DFT results

formula & space group & case & functional & remark & result \\
\hline
Al4SbPAs2 & Pm, no. 6 & under biaxial strain of -2% in the (001) plane & PBEsol & - & energy relative to the unstrained cell 9.285 meV/atom; mean in-plane stress, positive in tension -3.164 GPa \\
Ba2ZnBiSb & Ima2, no. 46 & (100) in-plane biaxial strain of +2.4%, no out-of-plane cell relaxation & PET-OMat-S (machine-learned potential) & - & energy relative to the unstrained cell 8.982 meV/atom; mean in-plane stress, positive in tension 1.464 GPa \\
OsRuAs4 & P2/m & -1.5% uniaxial strain along [001] & PET-MAD-S 1.6 (machine-learned potential) & - & energy relative to the unstrained cell 4.089 meV/atom; uniaxial stress, positive in tension -5.190 GPa \\
KNbCl6 & F-43m, no. 216 & under biaxial strain of +1.6% in the (001) plane & SevenNet-l3i5+D3(BJ) (machine-learned potential) & - & energy relative to the unstrained cell 0.498 meV/atom; mean in-plane stress, positive in tension 0.155 GPa \\
Ba3ZrTi2O9 & P4mm, no. 99 & uniaxial strain ε = +2.4% along [100] & PET-OMat-S (machine-learned potential) & - & energy relative to the unstrained cell 4.396 meV/atom; uniaxial stress, positive in tension 4.287 GPa \\
InGaZnO4 & R3m, no. 160 & uniaxial strain ε = +1% along [11-20] & PBE & - & energy relative to the unstrained cell 0.512 meV/atom; uniaxial stress, positive in tension 1.450 GPa \\
Sc6InN7 & R-3m, no. 166 & under biaxial strain of -3% in the (0001) plane & PBEsol & doubtful & energy relative to the unstrained cell 33.29 meV/atom \\
Ge7Si & Amm2, no. 38 & [001], [100] shear strain component = +4.5% & Tersoff (force field) & - & energy relative to the unstrained cell 9.475 meV/atom; shear stress 3.017 GPa \\
Hg5S3Se2 & R3m, no. 160 & under biaxial strain of -1% in the (0001) plane & PBEsol & - & energy relative to the unstrained cell 1.518 meV/atom; mean in-plane stress, positive in tension -0.873 GPa \\
In3GaSe4 & P3m1 & +2% uniaxial strain along [11-20] & PBE+D3(BJ) & - & energy relative to the unstrained cell 1.945 meV/atom; uniaxial stress, positive in tension 1.118 GPa \\
Zn2SnGeO6 & R3 & +2% biaxial strain in the (0001) plane & r²SCAN & - & energy relative to the unstrained cell 10.58 meV/atom; mean in-plane stress, positive in tension 8.091 GPa \\
Co3NiGeSi3 & R3, no. 146 & under biaxial strain of +2% in the (0001) plane & PBEsol & doubtful & energy relative to the unstrained cell 10.27 meV/atom \\
Ti3Nb2Cr3N8 & Pm, no. 6 & under biaxial strain of +3.6% in the (010) plane & SevenNet-0 (machine-learned potential) & - & energy relative to the unstrained cell 10.86 meV/atom; mean in-plane stress, positive in tension 5.357 GPa \\
FeCo6Pt & P4/mmm, no. 123 & under biaxial strain of -0.75% in the (110) plane & PET-OMat-S (machine-learned potential) & - & energy relative to the unstrained cell 1.297 meV/atom; mean in-plane stress, positive in tension -2.396 GPa \\
alpha-Si3N4 & - & under biaxial strain of -2% in the (0001) plane & GFN1-xTB (tight binding) & - & energy relative to the unstrained cell 10.08 meV/atom; mean in-plane stress, positive in tension -7.134 GPa \\
hexagonal WC & - & under biaxial strain of -1.5% in the (0001) plane & PET-OMat-S (machine-learned potential) & - & energy relative to the unstrained cell 12.72 meV/atom; mean in-plane stress, positive in tension -13.21 GPa \\